Simulation summary

* SrGeO3 (R32), at 10 GPa: LDA hole effective mass m_h* harmonically averaged over directions 2.101 m₀
* monoclinic In₂GaYN₄ (indium gallium yttrium nitride) (#6), +2% axial strain in the [001] direction: r2SCAN (remark: doubtful) hole effective mass m_h* harmonically averaged over directions 0.437 m₀
* Ga3AlAs4 (R3m), +4.5% uniaxial strain along [1-100]: PBEsol (remark: doubtful: the gap is so narrow that the bands may be inverted) hole effective mass m_h* harmonically averaged over directions 0.059 m₀
* trigonal SnSi₇C₈ (#156): GLLB-SC hole effective mass m_h* harmonically averaged over directions 0.697 m₀
* monoclinic Mg₂SnSiO₆ (#8): mBJ (remark: doubtful) hole effective mass m_h* harmonically averaged over directions 4.913 m₀
* monoclinic osmium tetroxide (#15): rev-vdW-DF2 (remark: doubtful) hole effective mass m_h* harmonically averaged over directions 4.373 m₀
* monoclinic In₃AlSb₄ (indium aluminum antimonide) (#6): LAK (remark: doubtful: the gap is so narrow that the bands may be inverted) hole effective mass m_h* harmonically averaged over directions 0.056 m₀
* ScInN2 (R-3m): LDA hole effective mass m_h* harmonically averaged over directions 0.406 m₀
* tetragonal CaPbZr₂O₆ (calcium lead zirconium oxide) (#99): PBE (remark: doubtful) hole effective mass m_h* harmonically averaged over directions 1.032 m₀
* triclinic InGaAl₂Sb₄ (indium gallium aluminum antimonide) (#1), P1-type order, 58% pairs of dissimilar atoms: PBE hole effective mass m_h* harmonically averaged over directions 0.099 m₀
* monoclinic MgPb₃S₂Se₂ (#8): PBEsol hole effective mass m_h* harmonically averaged over directions 0.193 m₀
* scheelite-type silver pertechnetate (#88), +1% axial strain in the [001] direction: r²SCAN+SOC (remark: doubtful) hole effective mass m_h* harmonically averaged over directions 2.342 m₀